At the PBEsol ΔSCF on r2SCAN+rVV10 geometries level, a surface Al atom (bonded to 4 O, and to C of the adsorbate; 1.4 Å below the adsorbate-free surface's top heavy atom) beside reacted C2H2 (turned into C2H3O (with OH from the slab, on Al)) on am-Al2O3 with a surface OH concentration of 7.2 per nm² (adsorbed at a surface density of 0.90 × 10¹⁴ per cm²) (remark: one small patch, and a learned potential made the glass; the surface is metastable, as it has a lower form; its calibration, in a metal, may not carry over; other products may be lower) shows a core-level Al 2p3/2 binding energy (from the vacuum level of the adsorbate-free surface, calibrated to one measured line) of 78.87 eV.